Computed values

Calculations on Ge1 Sn1 Te2 (Pmn2_1, No. 31) with rVV10 yield a longest Te bond length in the first coordination shell of 3.043 Å.